DFT results

r2SCAN+rVV10 run on amorphous Al2O3 with 7.2 OH per nm², loss peak (mostly the O-H stretch of OH bonded to Al; the lower in wavenumber of 2 such) in the infrared difference spectrum (after less before, reacting groups only, field normal to the surface, 20 cm-1 line width) of the step O-H* + HfCl4 → O-HfCl3* + HCl, 1.1 nm² cell (remark: not checked against measurements; one small patch, and a learned potential made the glass; other bonds also changed, which the equation doesn't show; the product may have lower forms) finished: infrared (IR) absorption intensity lost per simulation cell, as for one line of the same height = 26 km/mol
r2SCAN+rVV10 run on α-cristobalite SiO₂(101) slab bearing 4.9 single silanols (≡Si-OH) per square nanometer of surface, loss peak (mostly the bend of OH bonded to Hf and Si) in the infrared difference spectrum (after less before, reacting groups only, field normal to the surface, 20 cm-1 line width) of the step O-HfCl3* + O → O-HfOCl2* + Cl (earlier: HfCl4 binds at O-H and loses Cl as HCl), 1.6 nm² cell (remark: not checked against measurements; the product may have lower forms) finished: infrared (IR) absorption intensity lost per simulation cell, as for one line of the same height = 140 km/mol
r2SCAN+rVV10 run on bare Mo(110) surface, loss peak (mostly the antisymmetric C-H stretch of CH3 bonded to Si) in the infrared difference spectrum (after less before, reacting groups only, field normal to the surface, 20 cm-1 line width) of the step Cl* + SiMe3* → SiMe3Cl (earlier: SiMe3Cl dissociates at its bond to Cl), 1.1 nm² cell (remark: not checked against measurements; the product may have lower forms) finished: infrared (IR) absorption intensity lost per simulation cell, as for one line of the same height = 3.5 km/mol
r2SCAN+rVV10 run on bare Ru(0001), loss peak (mostly the umbrella of CH3 bonded to N) in the infrared difference spectrum (after less before, reacting groups only, field normal to the surface, 20 cm-1 line width) of the step NMe2* → NMe* + CH3* (earlier: NMe2 is adsorbed alone), 1.0 nm² cell (remark: not checked against measurements; the product may have lower forms) finished: infrared (IR) absorption intensity lost per simulation cell, as for one line of the same height = 3.1 km/mol
r2SCAN+rVV10 run on hydroxylated m-HfO₂(1̄11) with 2.3 terminal and 2.3 bridging OH groups per nm², loss peak (mostly the O-H stretch of hydrogen-bonded OH bonded to two Hf) in the infrared difference spectrum (after less before, reacting groups only, field normal to the surface, 20 cm-1 line width) of the step O-H* + SiH3(NSi2H6) → O-SiH3* + disilazane, 1.3 nm² cell (remark: not checked against measurements; the product may have lower forms) finished: infrared (IR) absorption intensity lost per simulation cell, as for one line of the same height = 75 km/mol
r2SCAN+rVV10 run on otherwise clean Si0.25Ge0.75(001)-2×1, loss peak (mostly the Si-H stretch of SiH bonded to two Ge and Si) in the infrared difference spectrum (after less before, reacting groups only, field normal to the surface, 20 cm-1 line width) of the step H* + H* → H2(g) (at the two atoms of one dimer (Si-H and Si-H)), 2.5 nm² cell (remark: not checked against measurements; the product may have lower forms) finished: infrared (IR) absorption intensity lost per simulation cell, as for one line of the same height = 27 km/mol
r2SCAN+rVV10 run on a-InGaZnO₄ surface at a coverage of 6.9 OH/nm², loss peak (mostly the O-H stretch of OH bonded to Ga) in the infrared difference spectrum (after less before, reacting groups only, field normal to the surface, 20 cm-1 line width) of the step O-ZrCl3* + H2O → O-ZrCl2(OH)* + HCl (earlier: ZrCl4 binds at O-H and loses Cl as HCl), 1.2 nm² cell (remark: not checked against measurements; one small patch, and a learned potential made the glass; other bonds also changed, which the equation doesn't show; the product may have lower forms) finished: infrared (IR) absorption intensity lost per simulation cell, as for one line of the same height = 9.4 km/mol